AlSbSe4 in C2/m, at 300 K; r2SCAN+rVV10; median mean free path (MFP) of heat-conducting phonons 39 nm; thermal-conductivity-weighted median phonon group velocity 2.4 km/s; thermal-conductivity-weighted median phonon lifetime 13 ps
half-Heusler SnNiTi, calculated at 600 K; r²SCAN; median mean free path (MFP) of heat-conducting phonons 44 nm; thermal-conductivity-weighted median phonon group velocity 3.0 km/s; thermal-conductivity-weighted median phonon lifetime 14 ps
CrON in C2/m, at 300 K; r²SCAN; median mean free path (MFP) of heat-conducting phonons 54 nm; thermal-conductivity-weighted median phonon group velocity 5.1 km/s; thermal-conductivity-weighted median phonon lifetime 10 ps
Li3VO4 in Pnma, at 600 K; r²SCAN; median mean free path (MFP) of heat-conducting phonons 22 nm; thermal-conductivity-weighted median phonon group velocity 3.4 km/s; thermal-conductivity-weighted median phonon lifetime 5.4 ps
BaSi<sub>2</sub>As<sub>2</sub> in P4<sub>2</sub>mc, No. 105, calculated at 600 K; r2SCAN+rVV10; median mean free path (MFP) of heat-conducting phonons 33 nm; thermal-conductivity-weighted median phonon group velocity 2.5 km/s; thermal-conductivity-weighted median phonon lifetime 12 ps
MnMgO<sub>2</sub> in R-3m, No. 166, calculated at 300 K; r2SCAN+U; median mean free path (MFP) of heat-conducting phonons 27 nm; thermal-conductivity-weighted median phonon group velocity 4.3 km/s; thermal-conductivity-weighted median phonon lifetime 6.0 ps
TiMn<sub>2</sub>Te<sub>6</sub> in C2/m, No. 12, calculated at 300 K; r2SCAN+rVV10; median mean free path (MFP) of heat-conducting phonons 31 nm; thermal-conductivity-weighted median phonon group velocity 1.5 km/s; thermal-conductivity-weighted median phonon lifetime 19 ps
CaSrBa<sub>2</sub>S<sub>4</sub> in P2/m, No. 10, calculated at 300 K; r2SCAN+rVV10; median mean free path (MFP) of heat-conducting phonons 72 nm; thermal-conductivity-weighted median phonon group velocity 2.4 km/s; thermal-conductivity-weighted median phonon lifetime 25 ps
FeGa in R-3m, at 300 K; r²SCAN; median mean free path (MFP) of heat-conducting phonons 30 nm; thermal-conductivity-weighted median phonon group velocity 2.6 km/s; thermal-conductivity-weighted median phonon lifetime 7.6 ps
Tb<sub>3</sub>ONSe<sub>2</sub> in C2/m, No. 12, calculated at 600 K; r²SCAN; median mean free path (MFP) of heat-conducting phonons 13 nm; thermal-conductivity-weighted median phonon group velocity 2.1 km/s; thermal-conductivity-weighted median phonon lifetime 6.3 ps
wadeite-type TiRb<sub>2</sub>Si<sub>3</sub>O<sub>9</sub>, calculated at 300 K; r²SCAN; median mean free path (MFP) of heat-conducting phonons 5.4 nm; thermal-conductivity-weighted median phonon group velocity 2.7 km/s; thermal-conductivity-weighted median phonon lifetime 3.3 ps
ordered In<sub>0.5</sub>Al<sub>0.5</sub>As in R3m, No. 160, calculated at 300 K; r2SCAN+rVV10; median mean free path (MFP) of heat-conducting phonons 160 nm; thermal-conductivity-weighted median phonon group velocity 2.3 km/s; thermal-conductivity-weighted median phonon lifetime 71 ps
PdCa<sub>6</sub>O<sub>8</sub> in Fm-3m, No. 225, calculated at 300 K; r²SCAN; median mean free path (MFP) of heat-conducting phonons 66 nm; thermal-conductivity-weighted median phonon group velocity 3.9 km/s; thermal-conductivity-weighted median phonon lifetime 16 ps
cubic SnBaO<sub>3</sub> in Pm-3m, No. 221, calculated at 600 K; r²SCAN; median mean free path (MFP) of heat-conducting phonons 6.7 nm; thermal-conductivity-weighted median phonon group velocity 3.3 km/s; thermal-conductivity-weighted median phonon lifetime 2.9 ps
SrMnB<sub>2</sub>O<sub>6</sub> in R-3, No. 148, calculated at 300 K; r2SCAN+U; median mean free path (MFP) of heat-conducting phonons 45 nm; thermal-conductivity-weighted median phonon group velocity 3.7 km/s; thermal-conductivity-weighted median phonon lifetime 12 ps
ZnMnTeSe in R3m, at 300 K; r2SCAN+rVV10; median mean free path (MFP) of heat-conducting phonons 140 nm; thermal-conductivity-weighted median phonon group velocity 2.0 km/s; thermal-conductivity-weighted median phonon lifetime 78 ps
YLaO<sub>2</sub>Se in P2<sub>1</sub>/m, No. 11, calculated at 300 K; r²SCAN; median mean free path (MFP) of heat-conducting phonons 27 nm; thermal-conductivity-weighted median phonon group velocity 2.5 km/s; thermal-conductivity-weighted median phonon lifetime 11 ps
TaCuAg<sub>2</sub>Te<sub>4</sub> in P-42m, No. 111, calculated at 300 K; r2SCAN+rVV10; median mean free path (MFP) of heat-conducting phonons 120 nm; thermal-conductivity-weighted median phonon group velocity 1.3 km/s; thermal-conductivity-weighted median phonon lifetime 86 ps
In<sub>4</sub>MnZnS<sub>8</sub> in Cm, No. 8, calculated at 300 K; r2SCAN+rVV10; median mean free path (MFP) of heat-conducting phonons 47 nm; thermal-conductivity-weighted median phonon group velocity 2.2 km/s; thermal-conductivity-weighted median phonon lifetime 22 ps
Re<sub>3</sub>TlSe<sub>4</sub>Cl<sub>2</sub> in P-1, No. 2, calculated at 600 K; r2SCAN+rVV10; median mean free path (MFP) of heat-conducting phonons 5.3 nm; thermal-conductivity-weighted median phonon group velocity 1.3 km/s; thermal-conductivity-weighted median phonon lifetime 4.3 ps
half-Heusler BiNiSc in F-43m, No. 216, calculated at 600 K; r²SCAN; median mean free path (MFP) of heat-conducting phonons 32 nm; thermal-conductivity-weighted median phonon group velocity 2.3 km/s; thermal-conductivity-weighted median phonon lifetime 13 ps
AlAgTe<sub>2</sub> in Pmn2<sub>1</sub>, No. 31, calculated at 300 K; r2SCAN+rVV10; median mean free path (MFP) of heat-conducting phonons 16 nm; thermal-conductivity-weighted median phonon group velocity 1.4 km/s; thermal-conductivity-weighted median phonon lifetime 11 ps
Li<sub>3</sub>OBr antiperovskite, calculated at 300 K; r²SCAN; median mean free path (MFP) of heat-conducting phonons 19 nm; thermal-conductivity-weighted median phonon group velocity 3.2 km/s; thermal-conductivity-weighted median phonon lifetime 6.6 ps
FeCu<sub>4</sub>Ge<sub>2</sub>S<sub>7</sub> in C2, No. 5, calculated at 300 K; r²SCAN; median mean free path (MFP) of heat-conducting phonons 170 nm; thermal-conductivity-weighted median phonon group velocity 2.9 km/s; thermal-conductivity-weighted median phonon lifetime 57 ps
filled skutterudite Ru<sub>4</sub>CeAs<sub>12</sub>, calculated at 600 K; r²SCAN; median mean free path (MFP) of heat-conducting phonons 19 nm; thermal-conductivity-weighted median phonon group velocity 2.7 km/s; thermal-conductivity-weighted median phonon lifetime 6.1 ps
KSi in I4<sub>1</sub>/acd, No. 142, calculated at 300 K; r²SCAN; median mean free path (MFP) of heat-conducting phonons 9.8 nm; thermal-conductivity-weighted median phonon group velocity 2.2 km/s; thermal-conductivity-weighted median phonon lifetime 4.0 ps
CrScLa<sub>2</sub>S<sub>6</sub> in P2<sub>1</sub>/c, No. 14, calculated at 300 K; r²SCAN; median mean free path (MFP) of heat-conducting phonons 40 nm; thermal-conductivity-weighted median phonon group velocity 2.6 km/s; thermal-conductivity-weighted median phonon lifetime 14 ps
ScCaS<sub>2</sub>F in P4/nmm, No. 129, calculated at 300 K; r²SCAN; median mean free path (MFP) of heat-conducting phonons 14 nm; thermal-conductivity-weighted median phonon group velocity 3.2 km/s; thermal-conductivity-weighted median phonon lifetime 4.4 ps
Cd3AsI2Br in Pm, at 300 K; r2SCAN+rVV10; median mean free path (MFP) of heat-conducting phonons 9.7 nm; thermal-conductivity-weighted median phonon group velocity 1.0 km/s; thermal-conductivity-weighted median phonon lifetime 9.0 ps
Ba2YSe3 in C2/m, at 300 K; r2SCAN+rVV10; median mean free path (MFP) of heat-conducting phonons 48 nm; thermal-conductivity-weighted median phonon group velocity 2.0 km/s; thermal-conductivity-weighted median phonon lifetime 18 ps
CaLa2S2F4 in I4/mmm, at 600 K; r²SCAN; median mean free path (MFP) of heat-conducting phonons 7.8 nm; thermal-conductivity-weighted median phonon group velocity 2.9 km/s; thermal-conductivity-weighted median phonon lifetime 2.8 ps
Cr<sub>2</sub>P<sub>3</sub>O<sub>11</sub> in C2/c, No. 15, calculated at 600 K; r2SCAN+U; median mean free path (MFP) of heat-conducting phonons 21 nm; thermal-conductivity-weighted median phonon group velocity 3.9 km/s; thermal-conductivity-weighted median phonon lifetime 4.8 ps